LiAgIn2SeS3 [P1]
functional: HSE12s
longitudinal acoustic velocity (polycrystalline average): 3.943 km s⁻¹
aggregate shear-wave velocity V_S: 1.992 km s⁻¹
Debye temperature from elastic constants: 228.7 K

MgS [P3m1]
functional: HSE
computed energy band gap: 4.53 eV

Ti3Pt [Pm-3n], pressurized to 3 GPa
functional: HSE
N(E) within ~0.2 eV of E_F: 0.877 states/eV per atom

BiGaO3 [Cm], +1% biaxial strain in the (001) plane
functional: GGA-PBEsol
computed smallest direct gap: 2.881 eV